When BN (boron nitride) (P63/mmc) (layered hexagonal structure, (0001)[2-1-10] shear, other stresses relaxed) is calculated with r2SCAN+rVV10, the energy increase ΔE relative to the unsheared crystal at 14% shear strain is 2.3 meV atom⁻¹.
We ran r2SCAN on an ordered alloy formed by replacing 1 out of every 16 W atoms with Mo in W (tungsten) (Im-3m) (neutral W15Mo supercell, space group Pm-3m, uniaxial tension along [100], transverse stresses relaxed) and found that its stored elastic energy at 15% elongation is 312.9 meV atom⁻¹, its stored elastic energy at 17.5% elongation is 385.4 meV atom⁻¹ and its stored elastic energy at 20% elongation is 453.6 meV atom⁻¹.
When TiAl (P4/mmm) (L10 structure, in compression along [100], other stresses relaxed) is calculated with r2SCAN (remark: run without spin, though a magnetic state lies lower at the highest stress), the E_strain at 12% compressive strain is 75.5 meV atom⁻¹, the E_strain at 14% compressive strain is 100.0 meV atom⁻¹ and the E_strain at 16% compressive strain is 125.2 meV atom⁻¹.
When SiO2 (silica) (P3121) (α-quartz structure, uniaxial tension along [2-1-10], all other stress components relaxed) is calculated with r2SCAN (remark: past the first instability in r2SCAN), the stored elastic energy at 27.5% elongation is 338.4 meV atom⁻¹.
We ran r2SCAN on MgF2 (magnesium fluoride) (P42/mnm) (rutile-type, pulled along [110] with all other stress components at zero) (remark: past the first instability in r2SCAN) and found that its stored elastic energy at 10% elongation is 53.2 meV atom⁻¹, its stored elastic energy at 12.5% elongation is 76.9 meV atom⁻¹, its stored elastic energy at 15% elongation is 101.8 meV atom⁻¹ and its stored elastic energy at 17.5% elongation is 126.8 meV atom⁻¹.
When SiC (P63mc) (6H polytype, in shear on (0001) along [1-100], other stresses relaxed) is calculated with r2SCAN, the energy increase ΔE relative to the unsheared crystal at 21% shear strain is 226.9 meV atom⁻¹, the energy increase ΔE relative to the unsheared crystal at 24.5% shear strain is 298.1 meV atom⁻¹, the energy increase ΔE relative to the unsheared crystal at 26.2% shear strain is 335.3 meV atom⁻¹ and the energy increase ΔE relative to the unsheared crystal at 26.7% shear strain is 344.7 meV atom⁻¹.
We ran r2SCAN on an ordered alloy with Ge on 1 of 8 Ga sites in GaAs (F-43m) (neutral Ga7GeAs8 cell of symmetry F-43m, in shear on (111) along [11-2], other stresses relaxed) and found that its energy increase ΔE relative to the unsheared crystal at 21% shear strain is 63.4 meV atom⁻¹, its energy increase ΔE relative to the unsheared crystal at 24.5% shear strain is 84.9 meV atom⁻¹, its energy increase ΔE relative to the unsheared crystal at 28% shear strain is 108.9 meV atom⁻¹, its energy increase ΔE relative to the unsheared crystal at 31.5% shear strain is 134.8 meV atom⁻¹, its energy increase ΔE relative to the unsheared crystal at 35% shear strain is 162.3 meV atom⁻¹ and its energy increase ΔE relative to the unsheared crystal at 38.5% shear strain is 190.8 meV atom⁻¹.
When TaAl3 (I4/mmm) (D022 structure, in shear on (110) along [1-11], other stresses relaxed) is calculated with r2SCAN (remark: past the first instability in r2SCAN), the energy increase ΔE relative to the unsheared crystal at 21% shear strain is 186.9 meV atom⁻¹ and the energy increase ΔE relative to the unsheared crystal at 24.5% shear strain is 236.2 meV atom⁻¹.
We ran r2SCAN on TaSi2 (tantalum disilicide) (P6222) (C40 crystal, shear plane (0001), shear direction [-12-10], cell otherwise free to relax) and found that its energy increase ΔE relative to the unsheared crystal at 1.4% shear strain is 1.3 meV atom⁻¹, its energy increase ΔE relative to the unsheared crystal at 3.5% shear strain is 8.3 meV atom⁻¹, its energy increase ΔE relative to the unsheared crystal at 7% shear strain is 32.7 meV atom⁻¹, its energy increase ΔE relative to the unsheared crystal at 10.5% shear strain is 72.5 meV atom⁻¹, its energy increase ΔE relative to the unsheared crystal at 14% shear strain is 125.6 meV atom⁻¹ and its energy increase ΔE relative to the unsheared crystal at 17.5% shear strain is 188.9 meV atom⁻¹.
When Ti2AlN (P63/mmc) (MAX structure, stretched along [2-1-10] with every other stress component held at zero) is calculated with r2SCAN, the stored elastic energy at 15% elongation is 192.6 meV atom⁻¹ and the stored elastic energy at 17.5% elongation is 248.6 meV atom⁻¹.
When CoAl (cobalt aluminide) (Pm-3m) (pure shear stress on the (123) plane in the [11-1] direction) is calculated with r2SCAN (remark: run without spin, though a magnetic state lies lower at the highest stress), the energy increase ΔE relative to the unsheared crystal at 21% shear strain is 173.0 meV atom⁻¹, the energy increase ΔE relative to the unsheared crystal at 24.5% shear strain is 221.7 meV atom⁻¹, the energy increase ΔE relative to the unsheared crystal at 26.2% shear strain is 245.9 meV atom⁻¹ and the energy increase ΔE relative to the unsheared crystal at 28% shear strain is 269.2 meV atom⁻¹.
When CuZn (Pm-3m) (under uniaxial tension along [111], all other stress components relaxed) is calculated with r2SCAN (remark: past the first instability in r2SCAN), the stored elastic energy at 20% elongation is 178.8 meV atom⁻¹.
We ran r2SCAN on Ru2Al3 (I4/mmm) (Os2Al3-type, uniaxial tension along [110], other stress components relaxed) and found that its stored elastic energy at 1% elongation is 1.3 meV atom⁻¹, its stored elastic energy at 2.5% elongation is 8.1 meV atom⁻¹, its stored elastic energy at 5% elongation is 30.9 meV atom⁻¹ and its stored elastic energy at 7.5% elongation is 66.1 meV atom⁻¹.
When Mo3Si (trimolybdenum silicide) (Pm-3n) (Cr3Si-type, uniaxial tension along [110], other stress components relaxed) is calculated with r2SCAN (remark: past the first instability in r2SCAN), the stored elastic energy at 20% elongation is 361.6 meV atom⁻¹, the stored elastic energy at 22.5% elongation is 426.1 meV atom⁻¹, the stored elastic energy at 25% elongation is 490.7 meV atom⁻¹, the stored elastic energy at 27.5% elongation is 554.8 meV atom⁻¹, the stored elastic energy at 30% elongation is 617.8 meV atom⁻¹ and the stored elastic energy at 32.5% elongation is 679.3 meV atom⁻¹.
We ran r2SCAN on CuAl2 (I4/mcm) (C16 structure, in shear on (110) along [1-11], other stresses relaxed) and found that its energy increase ΔE relative to the unsheared crystal at 18.4% shear strain is 62.5 meV atom⁻¹, its energy increase ΔE relative to the unsheared crystal at 19.2% shear strain is 67.9 meV atom⁻¹, its energy increase ΔE relative to the unsheared crystal at 21% shear strain is 78.4 meV atom⁻¹, its energy increase ΔE relative to the unsheared crystal at 22.8% shear strain is 88.7 meV atom⁻¹ and its energy increase ΔE relative to the unsheared crystal at 24.5% shear strain is 99.1 meV atom⁻¹.
We ran r2SCAN on LiF (lithium fluoride) (Fm-3m) (under uniaxial tension along [110], all other stress components relaxed) and found that its stored elastic energy at 1% elongation is 0.3 meV atom⁻¹, its stored elastic energy at 2.5% elongation is 2.0 meV atom⁻¹, its stored elastic energy at 5% elongation is 7.7 meV atom⁻¹, its stored elastic energy at 7.5% elongation is 16.5 meV atom⁻¹, its stored elastic energy at 10% elongation is 27.7 meV atom⁻¹ and its stored elastic energy at 12.5% elongation is 40.7 meV atom⁻¹.
We ran r2SCAN on InN (indium nitride) (P63mc) (WZ, (0001)[1-100] shear loading, other σij = 0) and found that its energy increase ΔE relative to the unsheared crystal at 1.4% shear strain is 0.5 meV atom⁻¹, its energy increase ΔE relative to the unsheared crystal at 3.5% shear strain is 3.0 meV atom⁻¹, its energy increase ΔE relative to the unsheared crystal at 7% shear strain is 12.0 meV atom⁻¹, its energy increase ΔE relative to the unsheared crystal at 10.5% shear strain is 26.6 meV atom⁻¹, its energy increase ΔE relative to the unsheared crystal at 14% shear strain is 46.6 meV atom⁻¹ and its energy increase ΔE relative to the unsheared crystal at 17.5% shear strain is 71.2 meV atom⁻¹.